DFT results

Calculations on Sc6Cu2Au (space group Immm) with r2SCAN yield a mean atoms-in-molecules (AIM) charge on Sc of 1.15 e, a mean atoms-in-molecules (AIM) charge on Cu of -1.95 e and a mean atoms-in-molecules (AIM) charge on Au of -2.99 e. With r2SCAN, we obtain for MgTiNiCu (space group F-43m) an unscreened Drude plasma energy of 4.51 eV, a lowest plasmon excitation energy of 5.47 eV, a percentage of solar radiation absorbed by an opaque slab of 42 %, a fraction of daylight transmitted by a 10-nm-thick film of 24 % and an average interband dielectric loss factor ε″ over the 800–2500 nm band of 30. Calculations on Mg<sub>7</sub>Ni<sub>2</sub>Cu<sub>2</sub> (space group C2/m) with r2SCAN yield a nearest-neighbour bond length d(Mg–Ni) of 2.59 Å and a nearest-neighbour bond length d(Mg–Cu) of 2.63 Å. With r2SCAN+rVV10, we obtain for indium(III) antimonide (InSb) (space group P4<sub>2</sub>/mnm) a Fermi-level density of states g(E<sub>F</sub>) in the presence of SOC of 0.006 per eV per atom.